1. orthorhombic Ge4Li5 in No. 38, wavelength: 633, thickness: 10: GGA-PBEsol least plasma energy over polarisations 3.20 eV, ratio of the second-greatest to the greatest of the three principal plasma energies 0.99, reflectance at 633 nm 72 %, plasmonic quality −ε1/ε2 at 633 nm 2.00, lightness L* 89, redness a* -1
2. triclinic Os4Se5Te3 in No. 1: r2SCAN+rVV10 shear modulus 108 GPa, Young's modulus 265 GPa
3. monoclinic O11Sc2Ti4 in No. 9: r²SCAN density 4.14 g/cm³, energy above competing phases 55 meV/atom, cohesive energy 6.84 eV/atom
4. B19 MoIr in Pmma, no spin: r²SCAN density 16.24 g/cm³, cohesive energy 6.70 eV/atom, states at Fermi level 0.649 per eV per atom
5. cubic Al2OY6 in No. 225, spin-orbit: if heavy: isotropic Eliashberg theory in r2SCAN superconducting temperature by isotropic Eliashberg theory in r2SCAN, with any correction for spin-orbit coupling 1.8 K
6. PbC2NH8I2Br in P1: HSE calculated band gap 2.58 eV
7. hexagonal RuZn5 in No. 189: GGA-PBEsol density 8.77 g/cm³, energy above competing phases 103 meV/atom, states at Fermi level 0.41 per eV per atom
8. γ′-gallium selenide in No. 166: r2SCAN with independent particles and HSE06's gap, where absorption reaches 1 per μm photon energy at which absorption reaches 1 per μm 1.93 eV
9. tetragonal Be4Ni7SiZn2 in No. 123: r²SCAN volume 9.8 Å³ per atom
10. Fe3TaSb2O12 in Cmmm: r2SCAN+U density 6.50 g/cm³
11. AsTeSe4 in C2/m: r2SCAN+rVV10, from the Fermi surface mean plasma frequency 3.34 eV
12. rhombohedral S3Se5W4 in No. 160: derived from perturbation theory for the dielectric response (r2SCAN) largest principal refractive index 3.75, mean Born charge of W -0.71 e